Calculated properties

- SnSi₅ (P3̄m1, trigonal), neutral missing Si atom (VSi) (site 5 of 5), 36-atom supercell: vdW-DF-C09 DOS within ~0.4 eV of E_F 0.171 states/eV per atom
- 1T-TaSe2 (P-3m1), In substituting for Ta, under -3% of biaxial strain in the (0001) plane, 1 in 9: DFT-r2SCAN DOS within ~0.4 eV of E_F 0.478 states/eV per atom
- Ga₂Sr (P6/mmm, hexagonal), Ba-on-Sr substitution (BaSr), substitution level 1/8: vdW-DF-C09 DOS within ~0.4 eV of E_F 0.426 states/eV per atom
- ordered Ta₀.₅Nb₀.₅N (Pmm2, orthorhombic): DFT-PBE DOS within ~0.4 eV of E_F 0.091 states/eV per atom
- Si₂CGe (Pmn2₁, orthorhombic), neutral missing Si atom (VSi) (4-fold site), 32-atom supercell: r²SCAN+D3(BJ) DOS within ~0.4 eV of E_F 0.085 states/eV per atom
- GeSb₂Se₄ (R3̄m, rhombohedral), neutral Ge on the Sb site (GeSb), +1.5% biaxial epitaxial strain on (0001) (ordered-phase indexing), 28-atom simulation cell: DFT-PBEsol DOS within ~0.4 eV of E_F 0.346 states/eV per atom
- VWSi2C4 (P3m1), neutral C vacancy (next to 3 Si and 1 V), 32-atom cell: DFT-r2SCAN DOS within ~0.4 eV of E_F 0.440 states/eV per atom
- ordered W₀.₅Mo₀.₅Te₂ (P2₁/m, monoclinic): r²SCAN+rVV10 DOS within ~0.4 eV of E_F 0.290 states/eV per atom
- Fe₂Th (Fd3̄m, cubic), Hf-on-Th substitution (HfTh), 12.5% Hf substitution: DFT-PBEsol DOS within ~0.4 eV of E_F 1.266 states/eV per atom, spin polarization near E_F -45.20 %, net spin magnetic moment per cell 23.24 μB, maximum local spin moment 1.693 μB
- Mo3CrN4 (P-6m2), neutral Cr vacancy, 32-atom cell: DFT-r2SCAN DOS within ~0.4 eV of E_F 0.411 states/eV per atom
- TaSi₄C₅ (P3m1, trigonal), In-on-Si substitution (InSi) (site 4 of 4), substitution level 1/28: DFT-PBE DOS within ~0.4 eV of E_F 0.198 states/eV per atom
- HfVSi4 (Pm): DFT-PBEsol DOS within ~0.4 eV of E_F 0.550 states/eV per atom
- ordered Zr₀.₂Ti₀.₈N (R3̄m, rhombohedral): DFT-r2SCAN DOS within ~0.4 eV of E_F 0.397 states/eV per atom
- Ge2BiGaTe5 (P3m1): DFT (LDA) DOS within ~0.4 eV of E_F 0.350 states/eV per atom
- Ti₂WNbO₈ (Cm, monoclinic), neutral F interstitial (Fᵢ), 36-atom supercell: DFT-r2SCAN DOS within ~0.4 eV of E_F 0.108 states/eV per atom
- NbTiH₄ (R3̄m, rhombohedral), Mo-on-Ti substitution (MoTi), substitution level 1/4: DFT-PBEsol DOS within ~0.4 eV of E_F 0.365 states/eV per atom
- Al₄Ag₃ (I4/mmm, tetragonal), Au-on-Ag substitution (AuAg) (next to 12 Ag), 6.67% Au substitution: DFT-r2SCAN DOS within ~0.4 eV of E_F 0.286 states/eV per atom
- SbOBr₃ (C2/m, monoclinic): r²SCAN+D3(BJ)-ATM (remark: doubtful: the average over energy may be far from the value at the Fermi level itself, and can even change the other way) DOS within ~0.4 eV of E_F 0.186 states/eV per atom
- HfTiN2 (P-3m1), C substituting for N, 25% C: LAK DOS within ~0.4 eV of E_F 0.268 states/eV per atom
- Si3GeSn2 (Imm2), neutral Sn vacancy (next to 2 Si and 2 Sn), 30-atom cell: DFT-PBE DOS within ~0.4 eV of E_F 0.158 states/eV per atom
- AuCd-type PtMo: DFT-PBE (remark: doubtful: the average over energy may be far from the value at the Fermi level itself, and can even change the other way) DOS within ~0.4 eV of E_F 0.683 states/eV per atom
- RuNi₃Si₈ (Pm3̄m, cubic): DFT-PBE (remark: doubtful) DOS within ~0.4 eV of E_F 0.214 states/eV per atom
- MnSb₄ (P1̄, triclinic): DFT-PBEsol DOS within ~0.4 eV of E_F 0.617 states/eV per atom, spin polarization near E_F -29.04 %, maximum local spin moment 2.321 μB
- InSnPBr (R3m), neutral Sn-on-P antisite, 28-atom cell: DFT (LDA) DOS within ~0.4 eV of E_F 0.372 states/eV per atom
- Pd₂Si (P31m, trigonal), neutral Pd on the Si site (PdSi) (site 1 of 2), 27-atom supercell: DFT-PBE DOS within ~0.4 eV of E_F 0.336 states/eV per atom
- ordered In₀.₅Ga₁.₅NAs (Pm, monoclinic): RPBE DOS within ~0.4 eV of E_F 0.106 states/eV per atom
- PbZnAc₂ (Fm3̄m, cubic): DFT-r2SCAN DOS within ~0.4 eV of E_F 0.843 states/eV per atom
- Al₆WTi (C2/m, monoclinic), Cd-on-Al substitution (CdAl) (next to 8 Al, 2 Ti and 2 W), substitution level 1/18: AM05 DOS within ~0.4 eV of E_F 0.307 states/eV per atom
- Ge₄Si₃C (R3m, rhombohedral), neutral missing Ge atom (VGe) (site 4 of 4), 32-atom supercell: GFN1-xTB (tight binding) DOS within ~0.4 eV of E_F 0.243 states/eV per atom
- GaMo₄S₈ (F4̄3m, cubic), W-on-Mo substitution (WMo), substitution level 1/8: DFT-r2SCAN (remark: doubtful) DOS within ~0.4 eV of E_F 0.336 states/eV per atom, spin polarization near E_F -40.96 %
- Sc4Al3Ru (Im-3m): DFT-PBEsol (remark: doubtful) DOS within ~0.4 eV of E_F 0.451 states/eV per atom
- MoTaS₂Se₂ (P6̄m2, hexagonal), neutral Se on the S site (SeS), 24-atom supercell: PBE+D3(BJ) (remark: doubtful) DOS within ~0.4 eV of E_F 0.381 states/eV per atom